{"compound": "[Fe(CN)2(H2O)4]⁺ cation in water", "system": "octahedral, sextet, ligand bound by 2 C; ligand, in any protonation state: cyanide", "method": "ωB97M-V/SMD//B3LYP-D4 with no outer waters", "E(HOMO) [eV]": -10.921, "LUMO level (possibly a diffuse orbital) [eV]": -2.250, "solvation energy from a continuum solvent model [kJ mol⁻¹]": -450.0, "dipole moment relative to the centre of mass [D]": 18.59}
{"compound": "[Ga(CH4N2S)(H2O)5]³⁺(aq)", "system": "octahedral, singlet, ligand bound by 1 S; ligand, in any protonation state: thiourea", "method": "ωB97M-V/SMD//B3LYP-D4 with no outer waters", "E(HOMO) [eV]": -10.059, "LUMO level (possibly a diffuse orbital) [eV]": 0.044, "solvation energy from a continuum solvent model [kJ mol⁻¹]": -1843.4, "dipole moment relative to the centre of mass [D]": 13.52}
{"compound": "aqueous [Al(HSO4)(H2O)5]²⁺ ion", "system": "octahedral, singlet, ligand bound by 1 sulfuryl O, protonated at sulfuryl O; ligand, in any protonation state: sulfate", "method": "ωB97M-V/SMD//B3LYP-D4 with no outer waters", "E(HOMO) [eV]": -11.494, "LUMO level (possibly a diffuse orbital) [eV]": 0.229, "solvation energy from a continuum solvent model [kJ mol⁻¹]": -1146.3, "dipole moment relative to the centre of mass [D]": 30.28}
{"compound": "[Co(HPO4)(H2O)5]⁺ cation in water", "system": "octahedral, singlet, ligand bound by 1 phosphoryl O, protonated at phosphoryl O; ligand, in any protonation state: phosphate", "method": "ωB97M-V/SMD//B3LYP-D4 with no outer waters", "E(HOMO) [eV]": -10.212, "LUMO level (possibly a diffuse orbital) [eV]": -0.863, "solvation energy from a continuum solvent model [kJ mol⁻¹]": -499.6, "dipole moment relative to the centre of mass [D]": 21.80}
{"compound": "[Si(C2H3O2)2(OH)3]- (solvent: water)", "system": "trigonal bipyramidal, singlet, ligand bound by 2 carboxyl O; ligand, in any protonation state: acetate", "method": "ωB97M-V/SMD//B3LYP-D4 with no outer waters", "E(HOMO) [eV]": -10.194, "LUMO level (possibly a diffuse orbital) [eV]": 0.820, "solvation energy from a continuum solvent model [kJ mol⁻¹]": -251.9, "dipole moment relative to the centre of mass [D]": 3.63}
{"compound": "uncharged aqueous species [B(H2PO4)(OH)2]", "system": "trigonal planar, singlet, ligand bound by 1 phosphoryl O, protonated at phosphoryl O ×2; ligand, in any protonation state: phosphate", "method": "ωB97M-V/SMD//B3LYP-D4 with no outer waters", "E(HOMO) [eV]": -11.599, "LUMO level (possibly a diffuse orbital) [eV]": 0.562, "solvation energy from a continuum solvent model [kJ mol⁻¹]": -84.7, "dipole moment [D]": 8.04}
{"compound": "[Au(C2H3N3)(H2O)]⁺ cation in water", "system": "linear, singlet, ligand bound by 1 ring N, protonated at ring N; ligand, in any protonation state: 1,2,4-triazole", "method": "ωB97M-V/SMD//B3LYP-D4 with no outer waters", "E(HOMO) [eV]": -10.183, "LUMO level (possibly a diffuse orbital) [eV]": 0.635, "solvation energy from a continuum solvent model [kJ mol⁻¹]": -269.9, "dipole moment relative to the centre of mass [D]": 5.30}
{"compound": "[Cr(C6H4O2)(H2O)4]⁺ cation in water", "system": "octahedral, quartet, ligand bound by 2 phenolic O; ligand, in any protonation state: catecholate", "method": "ωB97M-V/SMD//B3LYP-D4 with no outer waters", "E(HOMO) [eV]": -7.617, "LUMO level (possibly a diffuse orbital) [eV]": 0.444, "solvation energy from a continuum solvent model [kJ mol⁻¹]": -393.7, "dipole moment relative to the centre of mass [D]": 18.82}
{"compound": "[Hg(C6H5N3)(OH)(H2O)2]⁺ cation in water", "system": "distorted seesaw, singlet, ligand bound by 1 ring N, protonated at ring N; ligand, in any protonation state: benzotriazole", "method": "ωB97M-V/SMD//B3LYP-D4 with no outer waters", "E(HOMO) [eV]": -9.517, "LUMO level (possibly a diffuse orbital) [eV]": -0.081, "solvation energy from a continuum solvent model [kJ mol⁻¹]": -297.4, "dipole moment relative to the centre of mass [D]": 11.75}
{"compound": "aqueous [Fe(C3H4N2)(H2O)5]²⁺", "system": "octahedral, quintet, ligand bound by 1 ring N, protonated at ring N; ligand, in any protonation state: imidazole", "method": "ωB97M-V/SMD//B3LYP-D4 with no outer waters", "E(HOMO) [eV]": -8.844, "LUMO level (possibly a diffuse orbital) [eV]": 0.375, "solvation energy from a continuum solvent model [kJ mol⁻¹]": -828.9, "dipole moment relative to the centre of mass [D]": 7.60}
{"compound": "aqueous [Zr(H2PO4)(OH)(H2O)6]²⁺ ion", "system": "dodecahedral, singlet, ligand bound by 1 phosphoryl O, protonated at phosphoryl O ×2; ligand, in any protonation state: phosphate", "method": "ωB97M-V/SMD//B3LYP-D4 with no outer waters", "E(HOMO) [eV]": -11.204, "LUMO level (possibly a diffuse orbital) [eV]": 0.336, "solvation energy from a continuum solvent model [kJ mol⁻¹]": -1079.6, "dipole moment relative to the centre of mass [D]": 24.41}
{"compound": "aqueous [Cu(C3H4N2)(H2O)4]²⁺ ion", "system": "square pyramidal, doublet, ligand bound by 1 ring N, protonated at ring N; ligand, in any protonation state: imidazole", "method": "ωB97M-V/SMD//B3LYP-D4 with no outer waters", "E(HOMO) [eV]": -9.497, "LUMO level (possibly a diffuse orbital) [eV]": -1.083, "solvation energy from a continuum solvent model [kJ mol⁻¹]": -839.6, "dipole moment relative to the centre of mass [D]": 8.21}